Simulation summary

When Ca2Au7Ge2 in C2/m is calculated with r2SCAN, the worst-axis resistivity scaling figure of merit ρ0 × λ is 28.2 ×10⁻¹⁶ Ω m².

When La3PdAu2 in Cmmm is calculated with r2SCAN, the worst-axis resistivity scaling figure of merit ρ0 × λ is 16.1 ×10⁻¹⁶ Ω m².

When the La-Pd-Hg compound LaPdHg in P-62m is calculated with r2SCAN, the worst-axis resistivity scaling figure of merit ρ0 × λ is 23.7 ×10⁻¹⁶ Ω m².

We ran r2SCAN on YMn2BC in Cm and found that its worst-axis resistivity scaling figure of merit ρ0 × λ is 79.9 ×10⁻¹⁶ Ω m² and its degree of spin polarization of the current is 61 %.

We ran r2SCAN on the calcium zinc germanide Ca2ZnGe3 in Pmm2 and found that its worst-axis resistivity scaling figure of merit ρ0 × λ is 39.3 ×10⁻¹⁶ Ω m².

When the lanthanum lutetium silicide La2LuSi2 in P4/mbm is calculated with r2SCAN, the worst-axis resistivity scaling figure of merit ρ0 × λ is 27.1 ×10⁻¹⁶ Ω m².

When Zr5Ge2Bi2 in Cmce is calculated with r2SCAN, the worst-axis resistivity scaling figure of merit ρ0 × λ is 38.0 ×10⁻¹⁶ Ω m².

When the Na-Au-Sn compound Na4AuSn in Fmmm is calculated with r2SCAN, the worst-axis resistivity scaling figure of merit ρ0 × λ is 42.0 ×10⁻¹⁶ Ω m².